crystal  symmetry  system  functional  average Poisson strain [%]
Zr2MoN3  P-3m1  under uniaxial strain of -2.4% in the [0001] direction  PBEsol  0.922
Sn2Al  I4/mmm  under uniaxial strain of -1.5% in the [110] direction  PBE  1.121
Zr10SiAsSb6  P-31m  under uniaxial strain of -1% in the [0001] direction  LDA  0.241
tetragonal perovskite barium titanate  -  under uniaxial strain of +1% in the [001] direction  PBEsol  -0.214
SnSTe  P3m1  under uniaxial strain of +2% in the [0001] direction  r²SCAN+D3(BJ)  -0.217
Na2MgCd  P63/mmc  under uniaxial strain of +4.5% in the [1-100] direction  LDA  -1.676
La3TiAl2O9  P4/mmm  under uniaxial strain of +1% in the [110] direction  PBE  -0.270
ReWS2Se2  P-6m2  -1% uniaxial strain along [1-100]  PBE+D3(BJ)  0.217
BaSrHgAs2  P3m1  under uniaxial strain of +4.5% in the [1-100] direction  PBEsol  -1.638
TiTaTe4  P-3m1  under uniaxial strain of -4.5% in the [11-20] direction  PBE+D3(BJ)  1.371
AlB2-type NbB2  P6/mmm  +1.5% uniaxial strain along [1-100]  r2SCAN  -0.339
Al5C3N  P63/mmc  under uniaxial strain of +2% in the [0001] direction  PBEsol  -0.323
Zr3Ta5C8  R-3m  +0.8% uniaxial strain along [0001]  PBEsol  -0.203
MoSi4C5  P3m1  under uniaxial strain of -1.5% in the [0001] direction  PBEsol  0.240
Hf3NbO8  I-42m  under uniaxial strain of -1.5% in the [001] direction  PBE  0.168
Ga3Al2N2As3  R3m  under uniaxial strain of -1.5% in the [0001] direction  PBE  0.396
Ga2PBi  R3m  under uniaxial strain of -3% in the [0001] direction  PBE  0.731
Sc2InGaO6  R3  under uniaxial strain of -1.2% in the [11-20] direction  PBEsol  0.429
Zn7S2Se5  R3m  under uniaxial strain of +2.25% in the [0001] direction  PBE  -0.510
LuZn3PAs2  P-6m2  under uniaxial strain of +0.5% in the [0001] direction  LDA  -0.050
Mn2Fe2PdNi3  P4mm  -1.5% uniaxial strain along [001]  PBEsol  0.685
MgHfHg6  P-6m2  -1.5% uniaxial strain along [0001]  r2SCAN  0.647
Ag6InSn  P4/mmm  under uniaxial strain of +1% in the [001] direction  PBEsol  -0.442
PtNi2  I4/mmm  under uniaxial strain of -0.8% in the [110] direction  PBE  0.322